Calculated properties

Compound	Symmetry	Case	Method	Remark	Result
CaLaAl₂Si₂	P-3m1	neutral calcium monovacancy (V(Ca)), simulation box of 24 atoms	r2SCAN	-	DOS within ~0.4 eV of E_F 0.423 states/eV per atom
Ti₃Ir₂CuGaAl₂	Amm2	-	r2SCAN	-	DOS within ~0.4 eV of E_F 0.476 states/eV per atom
RbK₃Na₂As₂	P3m1	neutral sodium monovacancy (V(Na)) (site 2 of 2), simulation box of 32 atoms	TASK	-	cell spin magnetic moment 1.001 μ_B; highest spin magnetic moment among all atomic sites 0.134 μ_B
CrI₃	R-3	atomically thin sheet, 1-layer slab	HISS	-	conduction band minimum below the vacuum level 4.55 eV
TiAuAl	P6₃/mmc	(11-20) face, 6.6 Å slab	PBEsol	-	vacuum work function 4.73 eV
ordered Mn₂Ga₀.₅Al₂.₅	C2/m	(100) face, 5.9 Å slab	r2SCAN+rVV10	doubtful: it includes the strain energy of another functional's geometry	surface energy γ 1.84 J m-2
Mo₃ReS₇Te	Pm	neutral molybdenum monovacancy (V(Mo)) (next to 4 S and 2 Te), simulation box of 24 atoms	MS0	-	DOS within ~0.4 eV of E_F 0.508 states/eV per atom; spin polarisation near the Fermi level 1.73 %; cell spin magnetic moment 0.254 μ_B; highest spin magnetic moment among all atomic sites 0.105 μ_B
Pd3CuO	Pm-3m	-	r2SCAN	-	atomic volume 14.0 Å3/atom
MoGaO₄	I4₁md	neutral hydrogen interstitial (Hᵢ), simulation box of 36 atoms	HSE06	-	calculated HOMO-LUMO energy gap ΔE_HL 0.993 eV; cell spin magnetic moment 7 μ_B; highest spin magnetic moment among all atomic sites 1.121 μ_B
Zr₄CuN₂	P2₁/m	neutral zirconium monovacancy (V(Zr)) (4-fold site), simulation box of 28 atoms	r2SCAN	-	DOS within ~0.4 eV of E_F 0.525 states/eV per atom
In8AlGaP6Sb4	C2	-	PBEsol	-	enthalpy of formation -0.14 eV per atom
Ba₃Sc₂Bi₄	C2/m	-	SevenNet-l3i5 (machine-learned potential)	-	atomic volume 37.9 Å3/atom
Ba₂Pd₄AuSn₃	P-4m2	neutral tin monovacancy (V(Sn)) (4-fold site), 40 atoms per supercell, pure elements as reference	r2SCAN+SOC	doubtful	formation energy E_f 1.45 eV
SrMgZn₂Ge₂	P-3m1	(11-20) face, 6.4 Å slab	HSE06	-	DOS within ~0.2 eV of E_F 0.362 states/eV per atom
IrNi₅	Amm2	-	TPSS	-	DOS within ~0.4 eV of E_F 1.567 states/eV per atom; spin polarisation near the Fermi level -48.50 %; highest spin magnetic moment among all atomic sites 0.775 μ_B
Mg₂B	C2/m	substitutional phosphorus impurity at the boron site (P(B)), 1 out of 18	PBEsol	-	substitutional energy -0.07 eV
Ba₄As₂ClI	P2/m	substitutional sulfur impurity at the chlorine site (S(Cl)), 1 out of 4	AM05	doubtful: it includes the strain energy of another functional's geometry	substitutional energy 1.57 eV
SnGe₂Si₄	P1	-	LDA	-	DOS within ~0.4 eV of E_F 0.114 states/eV per atom
TiWO₃	C2/m	(001) face, 13.3 Å slab	PBEsol	-	DOS within ~0.2 eV of E_F 0.562 states/eV per atom
MoSeTe	-	substitutional bismuth impurity at the tellurium site (Bi(Te)) in a sheet, 1 out of 12	r2SCAN	-	valence band maximum below the vacuum level 5.05 eV
HfRhCuZn	F-43m	-	MACE-MPA-0 (machine-learned potential)	-	lowest optical phonon frequency at Γ (imaginary shown as negative) 114.9 cm⁻¹
PtCo₃	Fmmm	-	r2SCAN	-	aggregate compressional wave velocity V_P 4.945 km/s; transverse elastic wave velocity in the polycrystal 2.498 km/s; Θ_D (elastic) 362.8 K
Ti₃MnPd₄	P4/mmm	(110) face, 10.9 Å slab	WC	doubtful: it includes the strain energy of another functional's geometry	surface energy γ 2.05 J m-2
CuNi2TeO6	R3	Al substituting for Cu, 1 in 4	r2SCAN	doubtful: the cells may differ in a second way, such as a distortion that only some of them made, so their differences needn't come from the stated change	DOS within ~0.4 eV of E_F 0.142 states/eV per atom